First-principles data

Formula & Symmetry & Theory & Remark & Magnetization M [μ_B/atom] \\
\hline
orthorhombic SrBiO$_{2}$I & Cmmm & r2SCAN meta-GGA & - & 0.0 \\
monoclinic Hf$_{3}$NbN$_{5}$ & Cm & r2SCAN meta-GGA & - & 0.0 \\
hexagonal Ir$_{6}$BeSn$_{5}$B & P-6 & r2SCAN meta-GGA & - & 0.0 \\
cubic RaTe & Pm-3m & r²SCAN+rVV10 & - & 0.0 \\
hexagonal CaCuSb & P6$_{3}$/mmc & r²SCAN+rVV10 & - & 0.0 \\
rhombohedral TlCoS$_{2}$ & R-3m & r²SCAN+rVV10 & - & 0.0 \\
tetragonal Hf$_{2}$Pd & I4/mmm & r²SCAN+rVV10 & - & 0.0 \\
monoclinic GaSbO$_{4}$ & P2$_{1}$/c & r²SCAN+rVV10 & - & 0.0 \\
Ni2RuZnGa2 & P-3m1 & r2SCAN meta-GGA & - & 0.0 \\
h-ScRuSi & - & r2SCAN meta-GGA & - & 0.0 \\
rhombohedral LiTlO$_{2}$ & R-3m & r²SCAN+rVV10 & - & 0.0 \\
HoNi4Sb2 & P42/mnm & r2SCAN meta-GGA & 4f moments left out & 0.0 \\
rhombohedral Ti$_{2}$Ni$_{2}$SnSb & R3m & r²SCAN+rVV10 & - & 0.0 \\
ZrWRu2P2 & P21/m & DFT (PBEsol) & - & 0.0 \\
Ir5InGa4 & P4/mmm & r2SCAN meta-GGA & - & 0.0 \\
VMn2CoSb2 & P-4m2 & r2SCAN meta-GGA & - & 0.0 \\
cubic Ba$_{2}$BiAlO$_{6}$ & Fm-3m & r²SCAN+rVV10 & - & 0.0 \\
orthorhombic LaPdCu$_{4}$ & Cmmm & r2SCAN meta-GGA & - & 0.0 \\
trigonal Sc$_{4}$O$_{5}$S & P-3m1 & r2SCAN meta-GGA & - & 0.0 \\
orthorhombic CsRbPtGe & Ama2 & r²SCAN+rVV10 & - & 0.0 \\
GdPdSb & P63mc & r2SCAN meta-GGA & the magnetic order is undecided & 0.0 \\
Th7Co3 & P63mc & r²SCAN+rVV10 & - & 0.0 \\
cubic NaAg$_{3}$S$_{2}$ & Fd-3m & r2SCAN meta-GGA & - & 0.0 \\
monoclinic Cs$_{2}$CaBr$_{6}$ & P2/m & r²SCAN+rVV10 & - & 0.0 \\